Simulation summary

SrMg2O3 (space group Immm), (010) surface, ending in SrMg2O3 over SrMg2O3 / r2SCAN / calculated Eg,surf: 3.22 eV
4H-germanium(10-10) surface (space group P6_3/mmc), outermost layer Ge, subsurface 2 Ge / r2SCAN / calculated Eg,surf: 0.00 eV
SiAsTe3(10-17) surface (space group R-3), outermost layer Te, subsurface Te (out of SiTe), Si (out of SiTe), As, Te and Te / r²SCAN+rVV10 / calculated Eg,surf: 0.78 eV
As2Se2S (space group C2/m), (001) surface, ending in As over Se / r²SCAN+rVV10 / calculated Eg,surf: 0.78 eV
CsCuBr3 (cesium tribromocuprate(II)) (space group C222_1), (110)-oriented surface, outermost layer Cs, subsurface Br / r²SCAN+rVV10 / calculated Eg,surf: 0.58 eV
LaSc(PO4)2(0001) surface (space group P-3m1), outermost layer half a layer of LaO2, subsurface P / r2SCAN / calculated Eg,surf: 3.80 eV
SrMg2Bi2 (space group P-3m1), (0001) surface, ending in Mg over Bi / r²SCAN+rVV10 / calculated Eg,surf: 1.00 eV
Rb3NpO4(OH)2·H2O(010) surface (space group P2_1/c), outermost layer OH, subsurface RbH / r2SCAN / calculated Eg,surf: 1.65 eV
barium lanthanum silver sulfide Ba2LaAg5S6 (space group C2/m), (10-1)-oriented surface, outermost layer Ag, subsurface AgS / r2SCAN / calculated Eg,surf: 1.70 eV
thenardite (anhydrous sodium sulfate), (001)-oriented surface, outermost layer 2 O, subsurface Na2S / r2SCAN / calculated Eg,surf: 5.78 eV
Yb(H2PO2)3(100) surface (space group C2/m), outermost layer H, subsurface 2 H, H and P / r²SCAN+rVV10 / calculated Eg,surf: 1.00 eV
y-YDS(12-1) surface, outermost layer 2 O, subsurface 2 O and O / r2SCAN / calculated Eg,surf: 4.42 eV
Co2P2O7 (space group P-1), (001) surface, ending in 2 O over Co / r²SCAN+U / calculated Eg,surf: 3.56 eV
cubic antiperovskite Ca3AsN(210) surface, outermost layer half a layer of CaAs, subsurface Ca2N / r2SCAN / calculated Eg,surf: 0.75 eV
AuAsO4(11-1) surface (space group C2/c), outermost layer O (out of AsO2), subsurface AsO (out of AsO2) and O / r2SCAN / calculated Eg,surf: 2.37 eV
bismuth copper oxide BiCuO2 (space group P2_1/m), (010)-oriented surface, outermost layer BiCuO2, subsurface BiCuO2 / r²SCAN+rVV10 / calculated Eg,surf: 0.98 eV
strontium calcium phosphide SrCa2P2 (space group P-3m1), (0001)-oriented surface, outermost layer Ca, subsurface P / r²SCAN+rVV10 / calculated Eg,surf: 1.63 eV
bismuth indium sulfide BiIn2S4 (space group P4/nnc), (100)-oriented surface, outermost layer 2 S, subsurface BiIn2 / r²SCAN+rVV10 / calculated Eg,surf: 2.12 eV
chalcopyrite AgGaSe2 (space group I-42d), (102) surface, ending in Se over Ag2Ga2Se2 / r²SCAN+rVV10 / calculated Eg,surf: 0.84 eV
Sr5As2OS(101) surface (space group P4/mmm), outermost layer half a layer of Sr2O, subsurface Sr / r²SCAN+rVV10 / calculated Eg,surf: 0.23 eV
SrSnSi3O9 (space group P-6c2), (11-20) surface, ending in SiO2 over O / r2SCAN / calculated Eg,surf: 0.73 eV
strontium palladium oxide Sr4PdO6 (space group R-3c), (11-20)-oriented surface, outermost layer 2 Sr, subsurface 2 O / r2SCAN / calculated Eg,surf: 1.87 eV
nickel gallium chromium sulfide NiGaCr4S8 (space group F-43m), (110)-oriented surface, outermost layer S (out of CrS2), subsurface CrS (out of CrS2), NiGaCr2S4 and CrS2 / r2SCAN / calculated Eg,surf: 0.50 eV
barium lanthanum selenide Ba2La2Se5 (space group Cmce), (201)-oriented surface, outermost layer La, subsurface BaSe2 / r²SCAN+rVV10 / calculated Eg,surf: 1.73 eV